GAM run on Ti3Pb in P63/mmc finished: E_form = 0.03 eV per atom